Task: estimate the SevenNet-l3i5 (machine-learned potential) result for double perovskite LiLa2ReO6(010) (11.3 Å thick).
Answer: specific surface energy 0.90 J/m2

Q: What does PET-OMat-S (machine-learned potential) give for BaMgIn3(100) (space group I-4m2) (4.8 Å thick)?
A: The specific surface energy is 0.56 J/m2.